Computed values

At the r²SCAN+U level, a random alloy of ZnCr0.5Fe1.5O4 (Fd-3m) shows a mean nearest neighbour distances (Cr–O) of 2.00 Å and a mean nearest neighbour distances (Fe–O) of 2.03 Å.
According to r²SCAN+rVV10, EuF12Sb2 (C2) has a magnetisation of 0.36 T and a spin polarisation at Fermi level of 80 %.
At the HSE level, BLaO3 (001) (Pnma) (outermost layer O, subsurface La, from the bulk band edges) shows an electron affinity of -0.57 eV.
At the HSE level, a native Si interstitial (Si_i) in Si shows a net spin moment (charge +2) of 0 μB, a net spin moment (charge 0) of 0 μB and a net spin moment (charge -1) of 1 μB.
According to r²SCAN, the (001) surface of NdMnGeH (P4/nmm) (ending in half a plane of H over Nd) has an outer atoms move out from slab middle (H) of -0.14 Å.
According to r²SCAN, B12ClCs3H12 (01-12) (R-3m) (outermost layer half a layer of Cs2H4, subsurface H) has a surface energy of 0.18 J/m².
At the HSE level, a K-on-Cu antisite defect (KCu) in Bi2CuKS4 (Cmc21) shows a transition level above valence band (0/-2) of 1.50 eV and a transition level below conduction band (0/-2) of 0.00 eV.
At the r²SCAN with HSE06 band edges level, Mg-site Sc (ScMg) in F2Mg2O3Se (Pnma) (remark: further charges may be stable) shows an emission width at 300 K (hole capture at charge -1) of 0.72 eV.